{"compound": "lithium silver lead fluoride (LiAgPbF6)", "space_group": "No. 149", "method": "SevenNet-0 (machine-learned potential)", "softest optical mode frequency at q = 0 (negative if unstable) [cm⁻¹]": 18.58}
{"compound": "Ga3InAs2SbP", "space_group": "No. 6", "method": "GGA-PBEsol", "formation energy [eV/atom]": -0.20}
{"compound": "manganese aluminum", "space_group": "No. 123", "system": "at a pressure of 5 GPa", "method": "BEEF-vdW", "electronic density of states near the Fermi level (within about 0.2 eV) [states/eV per atom]": 0.974, "average electron speed at the Fermi level [10⁵ m/s]": 2.697, "spin polarization near the Fermi level [%]": -80.78, "largest atomic spin magnetic moment [μB]": 1.863, "experiment": "MnAl (τ, P4/mmm) at ambient pressure: ordered moment 1.94 μB (for Mn)"}
{"compound": "gold tin antimonide (Au2SnSb)", "space_group": "No. 166", "method": "AM05", "electronic density of states near the Fermi level (within about 0.2 eV) [states/eV per atom]": 0.463, "average electron speed at the Fermi level [10⁵ m/s]": 10.17}